Computed values

Ba1 In2 O6 Pb1 (R$\bar{3}$) by HISS (remark: without LO-TO splitting) -> maximum zone-center phonon frequency (no LO-TO splitting) 561 cm⁻¹